Ti2SeS2Te in P3m1, No. 156 by rev-vdW-DF2 (remark: doubtful: it includes the strain energy of another functional's geometry) => E_mix (ref. Ti2Se3Te and Ti2S3Te, both P3m1) -12.32 meV/atom